Computed values

chalcopyrite copper gallium diselenide in I-42d, no. 122 / HSE06 / calculated smallest direct gap: 1.364 eV [experimental value: band gap = 1.66 eV (chalcopyrite)]